First-principles data

C-type Sc2O3, F-on-O substitution, most stable configuration of each charge state; hybrid DFT (HSE06) (remark: the supercell may bias an open shell's anisotropy; not checked against measurements); Fermi level above E_V at which the stable charge state changes between +1 and 0, for a hydrostatic volume change of -1.5%: 5.337 eV; Fermi level above E_V at which the stable charge state changes between +1 and 0, for a hydrostatic volume change of +1.5%: 5.251 eV; ε(+1/0) − E_VBM at -2% (001) biaxial strain, lowest-energy orientation: 5.299 eV; ε(+1/0) − E_VBM at +2% (001) biaxial strain, lowest-energy orientation: 5.127 eV; ε(+1/0) − E_VBM for the lowest-energy orientation under [110] uniaxial stress at -1% strain: 5.290 eV; ε(+1/0) − E_VBM for the lowest-energy orientation under [110] uniaxial stress at +1% strain: 5.260 eV
β-Ga2O3, V_O, orientation-averaged, oxygen site of coordination number 4, charge state +2, phonon scattering by carriers ignored; HSE06 (partly with r2SCAN force constants) + T-matrix and Boltzmann transport (remark: the same calculation in r2SCAN missed its lab check on dopants that give free carriers; the defect's scattering is probably a little low; a lower structure may have been missed; this charge state may not be the stable one); lattice contribution to the thermal conductivity at 300 K with 1 × 10¹⁷ defects per cm³: 16.2 W/m·K; phonon thermal conductivity at 300 K and a defect density of 1 × 10¹⁸ cm⁻³: 16.2 W/m·K; lattice thermal conductivity at 300 K for a defect concentration of 1 × 10¹⁹ cm⁻³: 15.9 W/m·K; κ_latt(300 K) at a defect concentration of 1×10²⁰ cm⁻³: 13.5 W/m·K; lattice thermal conductivity at 300 K for a defect concentration of 1 × 10²¹ cm⁻³: 7.62 W/m·K
α-cristobalite SiO2(101) with 4.9 single silanols per nm², reaction O-Mo(NtBu)2(NMe2)* → O-MoH(NtBu)2* + MeN=CH2 (β-hydride elimination; following O-H* + Mo(NtBu)2(NMe2)2 → O-Mo(NtBu)2(NMe2)* + HNMe2; the grafted Mo is bonded to one O of the surface), 1.63 nm² cell; rev-vdW-DF2//r2SCAN+rVV10 (remark: not checked against measurements); barrier height: 2.15 eV; E_b,rev referenced to the adsorbed products: 0.51 eV; ΔE‡_overall, largest rise from any state to a subsequent one, desorption step included: 2.23 eV
gas-phase dissociative ionization e⁻ + BMe3(NMe3) → BMe3⁺ + NMe3 + 2 e⁻; ωB97M-V//ωB97X-D3(BJ) (remark: not checked against measurements); thermodynamic threshold (T = 0 K): 10.45 eV